First-principles data

## Sn2InSbTe5 in P21
HSE06 hybrid DFT results
remark: doubtful: the k-points may have missed a band edge, or a crossing of bands
calculated band gap: 1.16 eV

## LuB2C in Pbam
r2SCAN+D4 results
density of states within about 0.4 eV of the Fermi level: 0.167 states/eV per atom

## Ag2GeS2Te in Imm2, (100) face, 8.3-Å-thick slab
optB88-vdW results
ionization potential: 5.65 eV

## LaNi2Zn5 in Immm
PET-OMat-S (machine-learned potential) results
bulk modulus: 80 GPa

## YMnGe in Pnma, Fe substituting for Mn, 1 in 8
DFT (PBEsol) results
density of states within about 0.4 eV of the Fermi level: 0.806 states/eV per atom
spin polarisation near the Fermi level: 1.61 %
net spin moment of the cell: 0.816 μB
largest spin moment on one atom: 3.082 μB

## Hf2TiS2Se4 in P-3m1
r2SCAN+D3(BJ) results
remark: doubtful: the average over energy may be far from the value at the Fermi level itself, and can even change the other way
density of states within about 0.4 eV of the Fermi level: 0.212 states/eV per atom

## H2P2ZrO6 in P-3, two-dimensional (2D) nanosheet, 1 layer thick
r2SCAN+D3(BJ) results
cleavage energy: 0.29 J/m²

## δ-strontium metasilicate, Lu_Sr center (site 3 of 3), 1 out of 6
r2SCAN meta-GGA results
lattice constant a: 6.951 Å
lattice constant b: 6.957 Å
lattice constant c: 9.642 Å
mean distance from the doped site to its 6 nearest neighbours: 2.368 Å
change in volume per atom: -1.420 %